{"formula": "SrFeAsO", "sg": "P4/nmm, tetragonal", "xc": "r2SCAN", "maximum local magnetic moment [Bohr magnetons]": 2.93, "volume magnetization μ0M [T]": 0.05, "unsigned degree of spin polarisation at EF [%]": 61, "energy of the lowest non-ferromagnetic order relative to the ferromagnetic state [meV per magnetic atom]": -285}
{"formula": "LaAl₃Te₆ (lanthanum aluminum telluride)", "sg": "P2, monoclinic", "xc": "r²SCAN+rVV10", "ΔEf [eV atom⁻¹]": -0.85}